Simulation summary

Task: estimate the HSE06 result for lead scandium tantalate (Pb2ScTaO6) (No. 123).
Answer: heat of formation -2.41 eV atom⁻¹